Simulation summary

crystal & system & method & remark & initial-state contribution to the Ga 1s binding energy shift from the average over Ga atoms in the defect-free film [eV] & Ga 1s binding energy shift without final-state effects, relative to the same atom in the absence of the defect [eV] \\
\hline
Ga-Zn-O in the amorphous phase (Ga:Zn at. ratio 2:1) & Ga atom (bonded to 5 O; to 4 O without the defect; 3.29 Å from the defect) at an O vacancy (charge +2; the missing O was bonded to 2 Ga and 1 Zn; nearest metals Ga at 1.9 Å, Ga at 2.0 Å, Zn at 2.0 Å, Zn at 3.2 Å and Ga at 3.3 Å) & r²SCAN & not checked against measurements; a learned potential made the glass; includes a lasting rearrangement of the glass; without the cell's charged background, about 0.2 eV higher per unit of positive charge; with the core hole its sign may differ & 0.16 & -0.20 \\